Simulation summary

PBEsol gives GeMgPd4Pt (space group P4/mmm) a volume of 15.5 Å³/atom.
PBEsol gives the (0001) surface plane of hcp Hf (space group P63/mmc) (12.5 Å thin film) a density of states within about 0.2 eV of the Fermi level of 1.082 states/eV per atom.